Simulation summary

[HSE06] KInS2 (No. 122): calculated smallest valence-to-conduction band separation at the same k-point = 2.94 eV